adsorbate-free cubic-phase TaN(100) with structural distortion, surface Ta atom (bonded to 5 N, and to N of the adsorbate; 0.3 Å below the adsorbate-free surface's top heavy atom; Ta-N 2.08 to 2.45 Å, Ta-adsorbate N 1.93 Å) beside reacted W(NtBu)2(NMe2)2 (split into C10H24N3W (on N and Ta) and C2H6N (on Ta)), adsorbate coverage of 0.65 per nm² by PBEsol ΔSCF on r²SCAN+rVV10 geometries (remark: its lab check passed, but had no case like this; the thin slab distorts; the surface is metastable, as it has a lower form; the slab is probably too thin, so it may be 0.4 eV off; its calibration, in a metal, may not carry over; other products may be lower) → binding energy of the Ta 4f7/2 photoemission line (zero at the Fermi level, calibrated using one measured line) 24.32 eV
adsorbate-free Ta (110) facet, surface Ta atom (bonded to 10 Ta, and to O of the adsorbate; 0.1 Å above the adsorbate-free surface's top heavy atom; one of 2 alike) beside intact adsorbed EtOH, adsorbate coverage of 0.81 per nm² by r²SCAN ΔSCF on r²SCAN+rVV10 geometries (remark: at best metastable, as a reacted form is lower) → binding energy of the Ta 4f7/2 photoemission line (zero at the Fermi level, calibrated using one measured line) 22.08 eV, ΔBE(Ta 4f7/2) vs. the substrate peak 0.52 eV, initial-state contribution to the Ta 4f7/2 core-level shift relative to the substrate peak 0.65 eV, final-state (screening) contribution to the Ta 4f7/2 binding energy shift from the substrate line -0.13 eV
a-HfO2 (6.7 F/nm²), Ta atom (bonded to 5 Cl, and to F of the surface) of intact adsorbed TaCl5, adsorbate coverage of 0.84 per nm² by PBEsol ΔSCF on r²SCAN+rVV10 geometries (remark: its lab check passed, but had no case like this; one small patch, and a learned potential made the glass; the surface is metastable, as it has a lower form; its calibration, in a metal, may not carry over; less sure, as electrons probably drifted into a level that the hole pulls down; less sure for a transition metal in a compound) → Ta 4f7/2 binding energy (referenced to the vacuum level of the adsorbate-free surface, calibrated to one measured line) 32.85 eV